First-principles data

Formula  Symmetry  Theory  Remark  Result
orthorhombic TiGaSb  Fdd2  MACE-MPA-0 (machine-learned potential)  -  modulus of rigidity (Hill average) 44.20 GPa; E_Hill 113.6 GPa
cubic CoGaAl  F-43m  SevenNet-l3i5 (machine-learned potential)  -  modulus of rigidity (Hill average) 26.93 GPa; E_Hill 74.47 GPa; single-crystal elastic constant C11 136.9 GPa; single-crystal elastic constant C12 90.12 GPa; single-crystal elastic constant C44 29.58 GPa; Hill-averaged Poisson ratio 0.383
tetragonal NaCuF2  P4/mmm  SevenNet-l3i5 (machine-learned potential)  -  modulus of rigidity (Hill average) 14.07 GPa; E_Hill 39.29 GPa; single-crystal elastic constant C11 73.76 GPa; single-crystal elastic constant C12 60.03 GPa; single-crystal elastic constant C13 49.73 GPa; single-crystal elastic constant C33 101.4 GPa
tetragonal Li2CrSe2  P-4m2  MACE-MPA-0 (machine-learned potential)  -  modulus of rigidity (Hill average) 14.12 GPa; E_Hill 36.19 GPa; single-crystal elastic constant C11 52.18 GPa; single-crystal elastic constant C12 15.51 GPa; single-crystal elastic constant C13 18.26 GPa; single-crystal elastic constant C33 40.79 GPa
Ba2CaWO6  I4/m  vdW-DF-C09  -  modulus of rigidity (Hill average) 51.34 GPa; E_Hill 135.3 GPa; single-crystal elastic constant C11 207.9 GPa; single-crystal elastic constant C12 82.72 GPa; single-crystal elastic constant C13 73.31 GPa
hexagonal Ir4SiPd  P-6m2  PET-OMat-S (machine-learned potential)  -  modulus of rigidity (Hill average) 34.25 GPa; E_Hill 98.58 GPa; single-crystal elastic constant C11 344.9 GPa; single-crystal elastic constant C12 334.8 GPa; single-crystal elastic constant C13 151.9 GPa; single-crystal elastic constant C33 472.2 GPa
trigonal Sn2GeSeTe2  P-3m1  LDA  doubtful  modulus of rigidity (Hill average) 37.20 GPa; E_Hill 91.76 GPa; single-crystal elastic constant C11 105.0 GPa; single-crystal elastic constant C12 23.98 GPa; single-crystal elastic constant C13 43.12 GPa; single-crystal elastic constant C33 85.69 GPa
trigonal MgCd2ZnTe4  P3m1  MACE-MPA-0+D3(BJ) (machine-learned potential)  -  modulus of rigidity (Hill average) 12.65 GPa; E_Hill 34.48 GPa; single-crystal elastic constant C11 59.80 GPa; single-crystal elastic constant C12 36.40 GPa; single-crystal elastic constant C13 27.39 GPa; single-crystal elastic constant C33 75.04 GPa
cubic GeSiO4  F-43m  AM05  -  modulus of rigidity (Hill average) 36.90 GPa; E_Hill 100.6 GPa; single-crystal elastic constant C11 147.8 GPa; single-crystal elastic constant C12 109.8 GPa; single-crystal elastic constant C44 57.49 GPa
orthorhombic TaAl2  Cmmm  PET-OMat-S (machine-learned potential)  -  modulus of rigidity (Hill average) 72.36 GPa; E_Hill 183.6 GPa
monoclinic ZrTaNbN3  C2/m  PET-MAD-S 1.6 (machine-learned potential)  -  modulus of rigidity (Hill average) 90.46 GPa; E_Hill 240.9 GPa; max. Γ phonon freq. (computed cell) 563.2 cm⁻¹
CsCl-type LiAg  Pm-3m  PET-OMAD-S (machine-learned potential)  -  modulus of rigidity (Hill average) 14.49 GPa; E_Hill 39.49 GPa; single-crystal elastic constant C11 51.87 GPa; single-crystal elastic constant C12 46.01 GPa; single-crystal elastic constant C44 35.48 GPa; Hill-averaged Poisson ratio 0.363